Simulation summary

When Ni2Cu3 (Immm) is calculated with MEAM (force field), the mean atomic volume is 11 Å^3/atom.